DFT-HSE06 predicts that a neutral silicon-on-bromine antisite defect in a sheet of Ac2SiBr2 (simulation box of 35 atoms) (remark: doubtful) has a net spin moment of the cell of 1 μB.
r²SCAN+SOC predicts that the (001) Ca3Au9Sn2 surface (C2/m, monoclinic) (13.4 Å thick layer) (remark: doubtful) has a density of states within about 0.2 eV of the Fermi level of 0.378 states/eV per atom.